Computed values

formula, symmetry, system, method, result
MoSnSe₄ (molybdenum tin selenide), P-6m2, on the lattice of MoReSe4, optB88-vdW, electronic density of states near the Fermi level (within about 0.2 eV) 0.346 states/eV per atom
RuPd₂NiSi₄ (ruthenium palladium nickel silicide), Pm, -2.4% uniaxial strain along [100], GGA-PBE, electronic density of states near the Fermi level (within about 0.2 eV) 0.313 states/eV per atom; E_strain 4.298 meV per atom; axial stress under uniaxial loading (tensile positive) -4.540 GPa
SrPd₂As₂ (strontium palladium arsenide), P4/mmm, -, PBE+U, electronic density of states near the Fermi level (within about 0.2 eV) 0.406 states/eV per atom
TiMoSe₂Te₂, P-6m2, on the lattice of WMoSe2Te2, PBE+D3(BJ), electronic density of states near the Fermi level (within about 0.2 eV) 0.545 states/eV per atom
rock-salt ScN, Fm-3m, "-2.4% uniaxial strain along [110], other dimensions held", WC, electronic density of states near the Fermi level (within about 0.2 eV) 0.032 states/eV per atom
VSSe, P-6m2, no spin, vdW-DF-cx, electronic density of states near the Fermi level (within about 0.2 eV) 1.030 states/eV per atom; energy relative to the solution obtained from ferromagnetic initial spins 21.61 meV per V atom
NaCl-type SnSb, -, -, GGA-PBEsol, electronic density of states near the Fermi level (within about 0.2 eV) 0.440 states/eV per atom; mean Fermi velocity ⟨vF⟩ 13.62 10⁵ m/s; Drude plasma energy ħω_p averaged over directions 8.948 eV; direction-averaged ρλ 8.915 10⁻¹⁶ Ω m²
Ta3W3N4, P4mm, -, GGA-PBEsol, electronic density of states near the Fermi level (within about 0.2 eV) 0.275 states/eV per atom
CoCuGeSi, Pmc2₁, -, AM05, electronic density of states near the Fermi level (within about 0.2 eV) 0.309 states/eV per atom
IrCo, R-3m, -, TPSS, electronic density of states near the Fermi level (within about 0.2 eV) 1.314 states/eV per atom; mean Fermi velocity ⟨vF⟩ 4.164 10⁵ m/s; spin polarisation in the vicinity of the Fermi level -9.41 %; maximum local spin moment 1.369 Bohr magnetons
CuBe4As3, P-6m2, -, GGA-PBEsol, electronic density of states near the Fermi level (within about 0.2 eV) 0.330 states/eV per atom
Ag₅InSnSb (silver indium tin antimonide), Pmm2, +1.5% biaxial strain in the (001) plane, SCAN, electronic density of states near the Fermi level (within about 0.2 eV) 0.257 states/eV per atom